DFT results

crystal & symmetry & method & offset of the lowest direct gap above the band gap computed with DD-r²SCANH [eV] \\
\hline
tetragonal Al3 Ru1 & P42/mnm & DD-r²SCANH with spin-orbit coupling & 0.72 \\